RaTe2 [C2/c]; DFT-r2SCAN (remark: doubtful); static dielectric constant 13.8